DFT results

[r2SCAN] potassium aluminum tungstate [R-3m, #166]: total magnetic moment per atom = 0.00 μB/atom